Computed values

- clean (110) surface of tungsten, reaction HfCp(NMe2)3 → C11H22HfN3* + H* (by C-H scission; HfCp(NMe2)3 = (cyclopentadienyl)tris(dimethylamido)hafnium) at a full inhibitor layer of 1,3-dimethylimidazol-2-ylidene (bound by IMe → C5H7N2* + ½ H2; 3.4 per nm²), A = 1.48 nm² per cell: r2SCAN+rVV10 (remark: an unconfirmed saddle) partial charge of the reacting W atom at the transition state from Bader analysis 0.22 e, partial charge of the reacting C atom at the transition state from Bader analysis 0.18 e, partial charge of the reacting H atom at the transition state from Bader analysis -0.27 e